Crystal	Space group	Case	Theory	Remark	Result
TaW2MoS8	Pmm2	-	PBE+D3(BJ)	-	density of states within about 0.4 eV of the Fermi energy 0.217 states/eV per atom; Voigt–Reuss–Hill shear modulus 43.41 GPa; VRH-averaged elastic modulus E 105.9 GPa; Poisson's ratio from the Hill-averaged bulk and shear moduli 0.220
Ta2NbCo9	P-3m1	-	DFT (PBEsol)	-	density of states within about 0.4 eV of the Fermi energy 1.114 states/eV per atom
TaNbCo4	F-43m	Mo substituting for Ta, 1 in 4	DFT (PBEsol)	-	density of states within about 0.4 eV of the Fermi energy 1.489 states/eV per atom; near-EF spin polarization -4.61 %
BaMg2Zn2Si3	P-4m2	Cs_Ba, 1/4 substitution	DFT-LDA	-	density of states within about 0.4 eV of the Fermi energy 0.205 states/eV per atom
Si2CGe	R3m	P_Ge, 25% P doping	GFN1-xTB (tight binding)	-	density of states within about 0.4 eV of the Fermi energy 0.390 states/eV per atom
PtPd2NiSi4	Pm	Pd_Pt (q = 0) (site 1 of 2), 32-atom host supercell	DFT (PBEsol)	-	density of states within about 0.4 eV of the Fermi energy 0.280 states/eV per atom
Sn2Si3C4Ge	Cm	-	DFT (PBEsol)	-	density of states within about 0.4 eV of the Fermi energy 0.112 states/eV per atom
Ni2CuAl	Pmm2	-	DFT (PBEsol)	-	density of states within about 0.4 eV of the Fermi energy 0.624 states/eV per atom
TaNbAsP	Imm2	Si_P, 20% Si doping	DFT (PBEsol)	-	density of states within about 0.4 eV of the Fermi energy 0.296 states/eV per atom
GaAlNAs	P3m1	V_N (q = 0) (next to 4 Al), 32-atom host supercell	rev-vdW-DF2	-	density of states within about 0.4 eV of the Fermi energy 0.179 states/eV per atom
rocksalt InP	-	Cd_In, 1/16 substitution	DFT (PBEsol)	doubtful	density of states within about 0.4 eV of the Fermi energy 0.502 states/eV per atom
CoNi3Si8	Pm-3m	-	DFT (PBEsol)	-	density of states within about 0.4 eV of the Fermi energy 0.207 states/eV per atom
Tl	P63/mmc	-	DFT (PBEsol)	-	density of states within about 0.4 eV of the Fermi energy 0.432 states/eV per atom
FeCoPd2	Pmmm	Ga substituting for Fe, 1 in 8	DFT (PBE)	-	density of states within about 0.4 eV of the Fermi energy 0.977 states/eV per atom; near-EF spin polarization -68.38 %; net spin magnetisation per cell 41.72 μB; maximum local spin moment 3.085 μB
NaZnSb	P4/nmm	-	DFT (r2SCAN)	doubtful	density of states within about 0.4 eV of the Fermi energy 0.074 states/eV per atom
HfZrTiN3	P3m1	Sn_Ti, +3% (0001) epitaxial strain, dopant fraction 1/4	DFT (PBEsol)	-	density of states within about 0.4 eV of the Fermi energy 0.371 states/eV per atom
NbCo3	P63/mmc	-	rVV10	doubtful: the average over energy may be far from the value at the Fermi level itself, and can even change the other way	density of states within about 0.4 eV of the Fermi energy 1.109 states/eV per atom
fluorite-type CoSi2	Fm-3m	neutral Si vacancy, 24-atom cell	PW91	-	density of states within about 0.4 eV of the Fermi energy 0.437 states/eV per atom
TaWS2Se2	P3m1	P_S (next to 3 W), 25% P doping	optB88-vdW	-	density of states within about 0.4 eV of the Fermi energy 0.256 states/eV per atom
Ta2AgAl5	P4/mmm	Hg_Al (next to 2 Ag, 6 Al and 4 Ta), 1/20 substitution	revPBE	-	density of states within about 0.4 eV of the Fermi energy 0.538 states/eV per atom
Hf2Nb4B3C2	C2	-	DFT-LDA	-	density of states within about 0.4 eV of the Fermi energy 0.371 states/eV per atom
CuAl5	Cmmm	V_Al (q = 0) (site 3 of 3), 36-atom host supercell	DFT (PBEsol)	-	density of states within about 0.4 eV of the Fermi energy 0.405 states/eV per atom
antifluorite Ir2P	-	-	MS2	-	density of states within about 0.4 eV of the Fermi energy 0.343 states/eV per atom
Ta3NbTi2C6	Pm	-	vdW-DF-cx	-	density of states within about 0.4 eV of the Fermi energy 0.318 states/eV per atom
Sc2CO	P-6m2	Li_i (q = 0), 32-atom host supercell	DFT (PBE)	-	density of states within about 0.4 eV of the Fermi energy 0.111 states/eV per atom
tetragonal WSi2	I4/mmm	Sn_Si, 1/18 substitution	DFT (PBEsol)	-	density of states within about 0.4 eV of the Fermi energy 0.139 states/eV per atom
SnPtSSe3	P3m1	N_S, 1/4 substitution	PBE+D3(BJ)	-	density of states within about 0.4 eV of the Fermi energy 0.183 states/eV per atom
Li2AgIn2	R3m	Li_In (q = 0) (next to 4 Ag, 3 In and 7 Li), 35-atom host supercell	revTPSS	-	density of states within about 0.4 eV of the Fermi energy 0.236 states/eV per atom
W3AlC2	P63/mmc	Cr_W (3-fold site), 5.56% Cr doping	DFT (PBEsol)	-	density of states within about 0.4 eV of the Fermi energy 0.614 states/eV per atom
SnPb2CGe2	P3m1	P_Ge (next to 4 Pb), 25% P doping	DFT (PBE)	-	density of states within about 0.4 eV of the Fermi energy 0.311 states/eV per atom
PtNiGe	Pmmn	-	DFT (PBEsol)	-	density of states within about 0.4 eV of the Fermi energy 0.482 states/eV per atom
Fe2As	P4/nmm	Ni_Fe (12-fold site), 1/16 substitution	DFT (r2SCAN)	-	density of states within about 0.4 eV of the Fermi energy 0.791 states/eV per atom; near-EF spin polarization -35.40 %; net spin magnetisation per cell 37.11 μB; maximum local spin moment 2.789 μB